Calculated properties

Crystal, Symmetry, Case, Method, Remark, Result
Nd2Li3Ag, No. 166, "+3% [0001] uniaxial strain, lateral dimensions fixed", PET-OMat-S (machine-learned potential), -, strain-induced change in total energy 2.677 meV atom⁻¹; uniaxial stress (tension positive) 1.154 GPa
ordered BaZr0.5Ti0.5O3, No. 25, under biaxial strain of +1% in the (010) plane, rigid-ion Morse (force field), doubtful, strain-induced change in total energy 2.764 meV atom⁻¹; average of the two in-plane principal stresses (tension taken as positive) 3.128 GPa
HfZrTiN3, Imm2, +1.6% biaxial strain in the (001) plane, PET-MAD-S 1.6 (machine-learned potential), -, strain-induced change in total energy 7.631 meV atom⁻¹; average of the two in-plane principal stresses (tension taken as positive) 6.710 GPa
C, -, "isolated sheet, under an in-plane biaxial strain of -3%", GGA-PBEsol, -, strain-induced change in total energy 67.46 meV atom⁻¹; average in-plane stress (tensile positive) -14.63 N/m
HfSnS2Se2, -, "isolated sheet, +3% in-plane uniaxial strain perpendicular to the shortest lattice vector, other dimensions fixed", MACE-MPA-0 (machine-learned potential), -, "strain-induced change in total energy 6.119 meV atom⁻¹; in-plane uniaxial stress (+ tensile, − compressive) 1.516 N/m"
Pb3Ti2SnO9, No. 99, "biaxially strained by +1.5% in the (001) plane, cell otherwise fixed", r²SCAN, doubtful: it includes the strain energy of another functional's geometry, strain-induced change in total energy 5.169 meV atom⁻¹
HfGeSi2O8, Imm2, -2% biaxial strain in the (001) plane, PET-MAD-S 1.6+D3(BJ) (machine-learned potential), -, strain-induced change in total energy 10.74 meV atom⁻¹; average of the two in-plane principal stresses (tension taken as positive) -9.575 GPa
MoS2, -, "isolated sheet, +1.6% in-plane uniaxial strain perpendicular to the shortest lattice vector, other dimensions fixed", SevenNet-l3i5 (machine-learned potential), -, "strain-induced change in total energy 2.583 meV atom⁻¹; in-plane uniaxial stress (+ tensile, − compressive) 1.739 N/m"
ordered TlCl0.5I0.5, No. 38, "biaxially strained by -2.4% in the (001) plane, cell otherwise fixed", optB88-vdW, -, strain-induced change in total energy 7.601 meV atom⁻¹; average of the two in-plane principal stresses (tension taken as positive) -1.446 GPa
ordered GaTe0.5Se0.5, -, "isolated sheet, uniaxial strain εxx = +4.5%, x ∥ shortest lattice vector", PET-OMat-S+D3(BJ) (machine-learned potential), -, "strain-induced change in total energy 11.80 meV atom⁻¹; in-plane uniaxial stress (+ tensile, − compressive) 2.378 N/m"
ordered ZnSe0.5Te0.5, No. 160, +3% [0001] uniaxial strain, r²SCAN, -, strain-induced change in total energy 6.173 meV atom⁻¹; uniaxial stress (tension positive) 2.623 GPa
PtS, No. 131, under biaxial strain of +1% in the (001) plane, GGA-PBEsol, -, strain-induced change in total energy 1.736 meV atom⁻¹; average of the two in-plane principal stresses (tension taken as positive) 1.575 GPa
CuAu-ordered GaAs0.5P0.5, -, under biaxial strain of -1.5% in the (001) plane, GFN1-xTB (tight binding), -, strain-induced change in total energy 3.403 meV atom⁻¹; average of the two in-plane principal stresses (tension taken as positive) -1.576 GPa
ordered Hf0.25Ti0.75O2, No. 12, +1.5% [001] uniaxial strain, PET-OMat-S+D3(BJ) (machine-learned potential), -, strain-induced change in total energy 1.142 meV atom⁻¹; uniaxial stress (tension positive) 2.372 GPa
Al3P2As, No. 156, +1.5% [0001] uniaxial strain, GGA-PBEsol, -, strain-induced change in total energy 2.014 meV atom⁻¹; uniaxial stress (tension positive) 2.071 GPa
Cd2ZnS2Se, No. 156, +1.2% [11-20] uniaxial strain, Stillinger-Weber (force field), -, strain-induced change in total energy 1.103 meV atom⁻¹; uniaxial stress (tension positive) 1.213 GPa
IrTe2, Pa-3, "+3% uniaxial strain along [111], other dimensions held", PET-MAD-S 1.6 (machine-learned potential), -, strain-induced change in total energy 10.07 meV atom⁻¹; uniaxial stress (tension positive) 4.545 GPa
Li2CuTeS3I, No. 8, under biaxial strain of +2% in the (010) plane, PET-OMat-S (machine-learned potential), -, strain-induced change in total energy 3.094 meV atom⁻¹; average of the two in-plane principal stresses (tension taken as positive) 0.977 GPa
HfO2, No. 29, "biaxially strained by -3.6% in the (001) plane, cell otherwise fixed", GGA-PBEsol, -, strain-induced change in total energy 54.32 meV atom⁻¹; average of the two in-plane principal stresses (tension taken as positive) -24.25 GPa
Ga2AsBi, P-4m2, -0.75% biaxial strain in the (110) plane, r²SCAN, -, strain-induced change in total energy 0.819 meV atom⁻¹; average of the two in-plane principal stresses (tension taken as positive) -0.668 GPa
W2MoGe3Si3, No. 107, "biaxially strained by +2% in the (001) plane, cell otherwise fixed", PET-MAD-S 1.6 (machine-learned potential), -, strain-induced change in total energy 15.33 meV atom⁻¹; average of the two in-plane principal stresses (tension taken as positive) 8.337 GPa
KI, Pm-3m, +0.8% biaxial strain in the (110) plane, PET-OMAD-S+D3(BJ) (machine-learned potential), -, strain-induced change in total energy 0.452 meV atom⁻¹; average of the two in-plane principal stresses (tension taken as positive) 0.250 GPa
Ni4GeSi3, R3, -1.5% biaxial strain in the (11-20) plane, MACE-MPA-0 (machine-learned potential), -, strain-induced change in total energy 4.221 meV atom⁻¹; average of the two in-plane principal stresses (tension taken as positive) -3.871 GPa
Na2Cu4S3, No. 12, under biaxial strain of +2.4% in the (010) plane, r²SCAN, -, strain-induced change in total energy 5.894 meV atom⁻¹; average of the two in-plane principal stresses (tension taken as positive) 2.253 GPa